Calculated properties

HSE06 predicts that V_O+F near the interface of Al2O3 and As-terminated GaAs(001) (1.8 Å from the upper As-terminated (001) face of GaAs, interface 1, into amorphous Al2O3) (remark: one site in one model; shallow levels aren't counted; includes a wider rearrangement of the stack; its depth differs with its charge) has a stable charge with the Fermi level at the VBM of GaAs of 1 e and a stable charge with the Fermi level at the CBM of GaAs of -1 e.